* ScAl (space group Pm-3m), Mo-on-Sc substitution: r²SCAN q_Bader(Mo) -1.59 e, local magnetic moment on Mo 1.36 μB, trace of the relaxation volume tensor -7.2 Å^3, minimum Mo-Al distance 2.75 angstrom, minimum Mo-Sc distance 3.37 angstrom
* single interstitial Mo atom in a-Y2Si2O7, charge +1 e, most stable site in each amorphous cell, cell-averaged: r²SCAN (remark: a learned potential made the glass) QTAIM charge of Mo 1.66 e, total magnetisation 3 μB